Calculated properties

crystal, case, functional, remark, ionization energy [eV]
InSiTe3, "two-dimensional crystal, both in-plane lattice constants changed by -1.5%", DFT-LDA, -, 5.2
WMoS3Se, "two-dimensional crystal, ΔL/L0 = +2% along the in-plane direction orthogonal to a shortest lattice vector, other dimensions clamped", r²SCAN, doubtful, 6.0